Calculations on deposition of ruthenium on Ru(0001) by thermal ALD cycles of Ru(p-cymene)(C(CH2)3)/H2 (doses: 10 Pa for 2 s then 100 Pa for 10 s, with 5 s purges, cymene: p-cymene, tmm: trimethylenemethane) with a mean-field microkinetic model on rev-vdW-DF2 (worse than guessing on published processes) (remark: this model missed its lab check; the model has no sink for the precursor's carbon, so any that stays limits growth; no growth of Ru, with solid C favoured; that may be false, as this functional puts deposition too far uphill) yield a net Ru growth per cycle at 200 °C of 0.00 atoms/nm² and a net Ru growth per cycle at 300 °C of 0.11 atoms/nm².